* Ni2Ga2Si in P-3m1: DFT-r2SCAN quadrupole coupling size (Ga) 21.0 MHz, highest NQR line (Ga) 10.5 MHz, field gradient Vzz (Si) 5.62 ×10²¹ V/m², field gradient's asymmetry (Si) 0.00
* CeAl4C4 in I4/m: DFT-r2SCAN distance to the next valence band 0.00 eV
* ScZrSi in P-62m: DFT-r2SCAN electrons per atom (filled shells, Sc 3d) 1.9, band centre from the Fermi level (filled shells, Sc 3d) -1.39 eV, electrons per atom (filled shells, Zr 4d) 3.1, band centre from the Fermi level (filled shells, Zr 4d) -1.37 eV, electrons per atom (filled shells, Si 3p) 3.2, band centre from the Fermi level (filled shells, Si 3p) -2.40 eV
* Zr2NiSi3 in Fmmm: DFT-r2SCAN nearest neighbours (Ni–Si) 2.14 Å, nearest neighbours (Zr–Si) 2.86 Å